Computed values

Formula & Case & Theory & Remark & Bond distance R(O–Zr) [Å] & O–Hf(ads) bond length [Å] & r(H···A) as hydrogen-bond acceptor from O–H [Å] \\
\hline
hydroxylated monoclinic ZrO$_{2}$($\bar{1}$11) surface (4.5 bridging OH/nm²) & surface O atom (bonded to Zr, and to Hf of the adsorbate; accepting an H bond from O; 0.4 Å above the adsorbate-free surface's top heavy atom) beside the adsorbed product of the step O-Hf(NEtMe)3* + H2O → O-Hf(NEtMe)2(OH)* + HNEtMe (earlier: Hf(NEtMe)4 binds at O-H and loses NEtMe as HNEtMe), adsorbate coverage of 0.75 per nm² & r2SCAN+rVV10 & the product may have lower forms & 2.09 & 1.90 & 2.04 \\